RPBE on rev-vdW-DF2 geometries run on one Na atom on free-standing monolayer 1H-TaS2 with two S vacancies, one in each face and as close as they can be (remark: not checked against measurements) finished: permeation barrier across the sheet, referenced to the lowest-energy site = 3.26 eV
r2SCAN+rVV10 run on one Mg atom on free-standing monolayer 1H-MoTe2 with two Te vacancies, one in each face and as close as they can be (remark: not checked against measurements; may not be converged; assumes that the spin changes freely; leaving the opening costs more; at its deepest site the atom has taken the place of one Mo, which it pushed off) finished: permeation barrier across the sheet, referenced to the lowest-energy site = 0.72 eV
RPBE on r2SCAN+rVV10 geometries run on Hf adatom on a free-standing 1H-MoSe2 monolayer with two neighbouring V_Se2 column vacancies, top and bottom Se missing in each (remark: not checked against measurements; leaving the opening costs more; at its deepest site the atom has taken the place of one Mo, which it pushed off) finished: permeation barrier across the sheet, referenced to the lowest-energy site = 1.17 eV
rev-vdW-DF2 on r2SCAN+rVV10 geometries run on GaSe monolayer, free-standing, with one top-side Se point vacancy and one Nb atom (remark: not checked against measurements; assumes that the spin changes freely; leaving the opening costs more) finished: permeation barrier across the sheet, referenced to the lowest-energy site = 3.70 eV